Computed values

amorphous InGaZnO$_{4}$, Zn atom (bonded to 5 O; 3.63 Å from the defect) at interstitial H (charge +1; as a hydroxyl; nearest metals Zn at 2.4 Å, Zn at 2.5 Å, Zn at 2.6 Å, In at 2.7 Å and Zn at 2.9 Å) by DFT (r2SCAN) (remark: not checked against measurements; a learned potential made the glass; includes a lasting rearrangement of the glass; without the cell's charged background, about 0.2 eV higher per unit of positive charge; with the core hole its sign may differ) → initial-state Zn 1s binding energy relative to the average for zinc in the defect-free film 0.09 eV, defect-induced initial-state shift in the Zn 1s binding energy of the same atom 0.03 eV